Computed values

compound; space group; case; theory; remark; result
hexagonal Cu5Ag; P-6m2; -; HISS; doubtful; electronic density of states near the Fermi level (within about 0.2 eV) 0.232 states/eV per atom
zinc blende HgSe; -; -1.5% uniaxial strain along [111]; r²SCAN+rVV10; -; "elastic strain energy 1.057 meV atom⁻¹; uniaxial stress (tension positive) -0.770 GPa"
tetragonal RbK4AgO2Te; P4/mmm; -; PBEsol; -; average volume per atom 30.0 A^3/atom
orthorhombic Cs2RbKH4; Cmmm; -; PET-OMat-S (machine-learned potential); -; average volume per atom 29.8 A^3/atom
La6As3P; Cm; +1% uniaxial strain along [100]; HISS; -; calculated band gap Eg 0.00 eV
LiAgAl2Se3Te; P1; -; PBEsol; -; "modulus of rigidity (Hill average) 17.13 GPa; E_VRH 45.62 GPa; largest normal-mode wavenumber at the simulation cell's Brillouin-zone center 360.2 cm⁻¹; ΔE_mix vs. C2 Li2Al2Se3Te and C2 Ag2Al2Se3Te -3.273 meV atom⁻¹; Voigt-Reuss-Hill Poisson ratio ν_VRH 0.331; longitudinal acoustic velocity (polycrystalline average) 3.904 km s⁻¹"
trigonal Ba3NbSn2O9; P-3m1; -; SCAN; -; calculated band gap Eg 0.00 eV
SnGe5; Imm2; -; HSEsol; -; average volume per atom 24.1 A^3/atom
monoclinic Sr2AgIn3; Cm; -; BLYP; -; electronic density of states near the Fermi level (within about 0.2 eV) 0.525 states/eV per atom
orthorhombic Mo2Pd5Ir; Amm2; +3.38% shear strain between [100] and [001]; AM05; -; "electronic density of states near the Fermi level (within about 0.2 eV) 0.774 states/eV per atom; elastic strain energy 4.210 meV atom⁻¹; shearing stress (τ) 2.766 GPa"
orthorhombic LaCaNiCu; Amm2; -; r2SCAN; -; average volume per atom 23.2 A^3/atom
hexagonal AlB2; P6/mmm; +1.2% uniaxial strain along [11-20]; HSE06; -; "electronic density of states near the Fermi level (within about 0.2 eV) 0.108 states/eV per atom; elastic strain energy 1.998 meV atom⁻¹; uniaxial stress (tension positive) 6.436 GPa"
rhombohedral NaGeCl3; R3c; +0.75% biaxial strain in the (0001) plane; r2SCAN; without LO-TO splitting; maximum zone-center phonon frequency (no LO-TO splitting) 310 cm⁻¹
Ba2ZnIn3; Cm; -; MS-PBEl; -; electronic density of states near the Fermi level (within about 0.2 eV) 0.486 states/eV per atom
hexagonal InAg; P6_3/mmc; -; WC; -; "electronic density of states near the Fermi level (within about 0.2 eV) 0.434 states/eV per atom; mean Fermi velocity ⟨vF⟩ 10.51 10⁵ m/s"
Ag3SbO4; R3c; -; r2SCAN; -; electronic density of states near the Fermi level (within about 0.4 eV) 0.363 states/eV per atom
monoclinic Ba4Cd2Bi3As; Cm; -; r2SCAN; doubtful: the gap is so narrow that the bands may be inverted; effective mass of electrons 0.08 m₀
ZnScAlSe3Te; P1; -; PBEsol; -; ΔEf -0.85 eV atom⁻¹
trigonal CsLiTeBr6; P312; -; PBEsol; -; average volume per atom 37.9 A^3/atom
monoclinic Cu2CdSnSeTe3; Cm; +3% uniaxial strain along [010], other dimensions held; r2SCAN; doubtful: the gap is so narrow that the bands may be crossed or inverted; calculated minimum direct energy gap 0.092 eV
tetragonal NiCu6Zn; P4/mmm; -; PBEsol; -; ΔEf -0.04 eV atom⁻¹
trigonal Eu3Mg2Cu2P4; P-3m1; -; HSE06; -; incompressibility 63 GPa
trigonal La2Tl2SSe3; P3m1; on the lattice of Y2Tl2SSe3; PBEsol; -; "minimum optical phonon frequency ω_min at the Γ point (imaginary modes negative) 41.28 cm⁻¹; average electronic part of the relative permittivity 9.136; zero-frequency electronic refractive index (directional average) 3.023; optical anisotropy Δn (ne − no) 0.178"
tetragonal Sr2NiO2F2; I4/mmm; -; MACE-MPA-0 (machine-learned potential); -; minimum optical phonon frequency ω_min at the Γ point (imaginary modes negative) 100.7 cm⁻¹
Ba2VS2Se2; I4/mmm; on the lattice of Ba2TaS2Se2; r2SCAN; -; "average nearest-neighbour interatomic distance 2.733 Å; average of the 6 shortest interatomic distances from the V site 2.486 Å"
tetragonal CaYPt2; P4/mmm; +0.75% uniaxial strain along [001]; MS0; -; average volume per atom 21.2 A^3/atom
orthorhombic Ca6PtAg; Amm2; +1.5% uniaxial strain along [010]; r2SCAN; without LO-TO splitting; maximum zone-center phonon frequency (no LO-TO splitting) 197 cm⁻¹
tetragonal GdIr2Ga2; I4/mmm; -2% uniaxial strain along [001]; MS-B86bl; -; "electronic density of states near the Fermi level (within about 0.2 eV) 0.449 states/eV per atom; spin polarization near EF -13.44 %; largest single-site spin moment (m_max) 6.891 Bohr magnetons; elastic strain energy 3.715 meV atom⁻¹; uniaxial stress (tension positive) -3.366 GPa"
tetragonal Ba2Cr2OSe2F2; I4/mmm; -; PBEsol; "not the ground state; without LO-TO splitting"; maximum zone-center phonon frequency (no LO-TO splitting) 397 cm⁻¹
monoclinic Ca6SSe3Te2; C2/m; -; PBEsol; without LO-TO splitting; maximum zone-center phonon frequency (no LO-TO splitting) 252 cm⁻¹
monoclinic Zn3HgSSeTe2; Cm; -; r2SCAN; -; "crystallographic density Dx 6.037 g/cc; average nearest-neighbour interatomic distance 2.477 Å; unit cell dimension a 8.457 Å; cell length b 8.416 Å; cell parameter along the c axis 7.246 Å; conventional unit cell angle β 125.5 degrees"
monoclinic CsTlIn2I4; P2/m; +1% uniaxial strain along [010]; PBEsol; -; "average electronic part of the relative permittivity 5.597; zero-frequency electronic refractive index (directional average) 2.366"